Formula & Symmetry & System & Functional & Work function [eV] \\
\hline
intermetallic MgZrAl₂(1 1 1) & P4/mmm, #123 & - & r2SCAN meta-GGA & 4.26 \\
TaNb4S4 & I4/m & (310) surface & DFT (PBEsol) & 3.76 \\
V₂SiC(101̄0) & P6₃/mmc, #194 & - & r2SCAN meta-GGA & 4.10 \\
scandium tungsten nitride ScW₂N₄ & Pnnm, #58 & (1 0 0) surface & r2SCAN meta-GGA & 1.44 \\
Rb3CrSe4 & Pnma & (101) surface & r²SCAN+rVV10 & 3.14 \\
intermetallic Fe₇Ga₃(2 0 1̄) & C2/m, #12 & - & r2SCAN meta-GGA & 4.50 \\
nickel iron thorium nitride NiFeTh₃N₅ & C2/m, #12 & (1 0 0) surface & r²SCAN+rVV10 & 2.35 \\
intermetallic CrFe₂(101̄0) & P3̄m1, #164 & - & r2SCAN meta-GGA & 4.34 \\
intermetallic Ni₄IrPd₃(2 0 1) & P4/mmm, #123 & - & r2SCAN meta-GGA & 4.85 \\
intermetallic Pt₂NiAl(2 1 2) & P4/mmm, #123 & - & r²SCAN+rVV10 & 4.86 \\
radium phosphide Ra₂P & I4/mmm, #139 & (1 0 1) surface & r²SCAN+D4 & 2.32 \\
VNiB3 & Cmcm & (131) surface, no spin & DFT (PBEsol) & 4.93 \\
titanium gallium antimonide TiGaSb & P4/nmm, #129 & (0 0 1) surface & r2SCAN meta-GGA & 4.28 \\
intermetallic ZnAl₃(2 2 1) & Pm3̄m, #221 & - & r2SCAN meta-GGA & 4.10 \\
intermetallic La₂FePd₆(3 3 1) & Fm3̄m, #225 & - & r2SCAN meta-GGA & 3.75 \\
zirconium nickel germanide ZrNiGe & Pnma, #62 & (1 0 0) surface, no spin & r²SCAN+rVV10 & 3.79 \\
vanadium nickel silicide VNiSi & Pnma, #62 & (2 1 0) surface & r2SCAN meta-GGA & 4.82 \\
terbium vanadium silicide TbVSi & P4/nmm, #129 & (0 0 1) surface & r2SCAN meta-GGA & 2.68 \\
YPb2Sn & Cmcm & (010) surface & r2SCAN meta-GGA & 4.04 \\
intermetallic Co₅Pt₄(1 1 0) & I4/mmm, #139 & - & r2SCAN meta-GGA & 5.02 \\
barium nickel germanide Ba₂NiGe₂ & Cmmm, #65 & (1 0 0) surface, no spin & r2SCAN meta-GGA & 1.80 \\
Li2Zr6Ta3C6O6 & C2/m & (001) surface & r2SCAN meta-GGA & 2.10 \\
bismuth selenide Bi₅Se₈ & R3̄m, #166 & (0001) surface & r²SCAN+rVV10 & 5.78 \\
intermetallic LaMn₂Ni₃(2 2 1) & Cmmm, #65 & - & r2SCAN meta-GGA & 3.49 \\